| Compound | Functional | Destabilisation due to strain and steric congestion [eV per dimer] | IE [eV] |
|---|---|---|---|
| Cl–Si–O–Si–Cl dimers | DFT-PBE | 0.43 | 5.64 |